Calculated properties

CCSD(T)//ωB97X-D3(BJ) predicts that the gas-phase ion-pair formation e⁻ + GeCl2(SMe2) → GeCl(SMe2)⁺ + Cl⁻ + e⁻ (remark: not checked against measurements) has a thermochemical threshold energy at 0 K of 6.77 eV.
ωB97M-V//ωB97X-D3(BJ) gives the gas-phase dissociative ionization e⁻ + Ge(hmds)2 → Ge(hmds) + hmds⁺ (rearranged) + 2 e⁻ (hmds: bis(trimethylsilyl)amido) (remark: not checked against measurements) a thermochemical threshold energy at 0 K of 9.17 eV.
r²SCAN-D4//ωB97X-D3(BJ) gives the gas-phase dissociative ionization e⁻ + ReO(NMe2) → ReO + NMe2⁺ (rearranged) + 2 e⁻ (remark: not checked against measurements; a ground state's spin is unsure; lacks the spin-orbit correction) a thermochemical threshold energy at 0 K of 10.01 eV.
r²SCAN-D4//ωB97X-D3(BJ) gives the gas-phase ion-pair formation e⁻ + WCl5(NHtBu) → WCl5⁻ + NHtBu⁺ (rearranged) + e⁻ (remark: not checked against measurements) a thermochemical threshold energy at 0 K of 4.16 eV.
r²SCAN-D4//ωB97X-D3(BJ) gives the gas-phase dissociative ionization e⁻ + TeCl(OtBu) → Te(OtBu) + Cl⁺ + 2 e⁻ (remark: not checked against measurements) a thermochemical threshold energy at 0 K of 15.79 eV.
r²SCAN-D4//ωB97X-D3(BJ) gives the gas-phase ion-pair formation e⁻ + Rh(CO)(NH3) → Rh(NH3)⁻ (as loosely held pieces) + CO⁺ + e⁻ (remark: not checked against measurements) a thermochemical threshold energy at 0 K of 16.41 eV.
ωB97M-V//ωB97X-D3(BJ) gives the gas-phase ion-pair formation e⁻ + MnCp(CO)2(NCMe) → MnCp(CO)(NCMe)⁻ (rearranged) + CO⁺ + e⁻ (NCMe: acetonitrile) (remark: not checked against measurements; the double hybrid and the other functionals disagree; a ground state's spin is unsure; spin-contaminated) a thermochemical threshold energy at 0 K of 14.72 eV.
CCSD(T)//ωB97X-D3(BJ) predicts that the gas-phase ion-pair formation e⁻ + Pt(MeCp) → Pt⁻ + MeCp⁺ + e⁻ (remark: not checked against measurements; a ground state's spin is unsure) has a thermochemical threshold energy at 0 K of 8.66 eV.
r²SCAN-D4//ωB97X-D3(BJ) gives the gas-phase ion-pair formation e⁻ + Cu(nacnac)(PF3) → Cu(nacnac)⁺ + PF3⁻ + e⁻ (nacnac: N,N'-dimethyl-2,4-pentanediiminato) (remark: not checked against measurements) a thermochemical threshold energy at 0 K of 8.44 eV.
B2GP-PLYP-D3(BJ)//ωB97X-D3(BJ) predicts that the gas-phase ion-pair formation e⁻ + CoEt(CO)4 → CoEt(CO)3⁻ (rearranged) + CO⁺ + e⁻ (remark: not checked against measurements; the double hybrid and the other functionals disagree; spin-contaminated) has a thermochemical threshold energy at 0 K of 15.57 eV.
PBE0-D3(BJ)//ωB97X-D3(BJ) gives the gas-phase dissociative ionization e⁻ + BMe2(dmp) → BMe(dmp) + CH3⁺ + 2 e⁻ (dmp: 3-dimethylaminopropyl) (remark: not checked against measurements) a thermochemical threshold energy at 0 K of 13.86 eV.
CCSD(T)//ωB97X-D3(BJ) predicts that the gas-phase dissociative ionization e⁻ + CoCl2(NHMe2) → CoCl2 + HNMe2⁺ + 2 e⁻ (remark: not checked against measurements) has a thermochemical threshold energy at 0 K of 9.75 eV.
CCSD(T)//ωB97X-D3(BJ) predicts that electron-impact dissociative attachment of ReI5 gas forming ReI4 and I⁻ (remark: not checked against measurements) has a thermochemical threshold energy at 0 K of -1.60 eV.
ωB97M-V//ωB97X-D3(BJ) gives the gas-phase channel e⁻ + WCl5·C4H8O → WCl5⁺ + C4H8O + 2 e⁻ (thf: tetrahydrofuran) (remark: not checked against measurements; far from the other functionals) a thermochemical threshold energy at 0 K of 9.92 eV.
ωB97M-V//ωB97X-D3(BJ) gives the gas-phase dissociative electron attachment e⁻ + Sn(OEt)4 → Sn(OEt)3⁻ + OEt (remark: not checked against measurements; a structure keeps a stray imaginary mode) a thermochemical threshold energy at 0 K of -0.01 eV.
CCSD(T)//ωB97X-D3(BJ) gives the gas-phase dissociative electron attachment e⁻ + C5Me5H → C5Me5⁻ + H (parent molecule: pentamethylcyclopentadiene) (remark: not checked against measurements) a thermochemical threshold energy at 0 K of 2.06 eV.
r²SCAN-D4//ωB97X-D3(BJ) gives the gas-phase dissociative electron attachment e⁻ + IrCp(CO)(thf) → Ir(CO)(thf) + Cp⁻ (thf: tetrahydrofuran) (remark: not checked against measurements) a thermochemical threshold energy at 0 K of 1.07 eV.
r²SCAN-D4//ωB97X-D3(BJ) gives the gas-phase ion-pair formation e⁻ + HfH(NMe2) → HfH⁻ + NMe2⁺ (rearranged) + e⁻ (remark: not checked against measurements; the spin-orbit correction may lower a closed shell slightly too much) a thermochemical threshold energy at 0 K of 9.49 eV.
PBE0-D3(BJ)//ωB97X-D3(BJ) predicts that the gas-phase ion-pair formation e⁻ + Ti(OMe)4(OMe2) → Ti(OMe)3(OMe2)⁺ + OCH3⁻ + e⁻ (remark: not checked against measurements) has a thermochemical threshold energy at 0 K of 7.26 eV.
CCSD(T)//ωB97X-D3(BJ) gives the gas-phase dissociative ionization e⁻ + SiBr(OMe)3 → SiBr(OMe)2 + OCH3⁺ (rearranged) + 2 e⁻ (remark: not checked against measurements) a thermochemical threshold energy at 0 K of 12.43 eV.
B2GP-PLYP-D3(BJ)//ωB97X-D3(BJ) gives the gas-phase ion-pair formation e⁻ + TiCl3(hmds) → TiCl2(hmds)⁺ (rearranged) + Cl⁻ + e⁻ (hmds: bis(trimethylsilyl)amido) (remark: not checked against measurements) a thermochemical threshold energy at 0 K of 6.97 eV.
CCSD(T)//ωB97X-D3(BJ) predicts that the gas-phase dissociative electron attachment e⁻ + TiCp(NMe2) → TiCp + NMe2⁻ (remark: not checked against measurements; a ground state's spin is unsure) has a thermochemical threshold energy at 0 K of 3.33 eV.
CCSD(T)//ωB97X-D3(BJ) gives the gas-phase ion-pair formation e⁻ + HfCl3(O2CH) → HfCl2(O2CH)⁺ + Cl⁻ + e⁻ (remark: not checked against measurements) a thermochemical threshold energy at 0 K of 8.34 eV.
B2GP-PLYP-D3(BJ)//ωB97X-D3(BJ) gives the gas-phase ion-pair formation e⁻ + TiCl(NMe2) → TiCl⁻ + NMe2⁺ (rearranged) + e⁻ (remark: not checked against measurements) a thermochemical threshold energy at 0 K of 8.23 eV.